Q: What does MACE-MPA-0 (machine-learned potential) give for Sb₂FeAlO₆ [C2/m, no. 12]?
A: The shear modulus (VRH average) is 65.53 GPa, the isotropic Young's modulus in the Voigt–Reuss–Hill (VRH) scheme is 162.2 GPa, the Hill-averaged Poisson ratio is 0.238, the aggregate compressional wave velocity V_P is 5.774 km/s, the speed of sound (shear waves, polycrystal) is 3.386 km/s and the Debye temperature Θ_D from the average sound velocity is 484.6 K.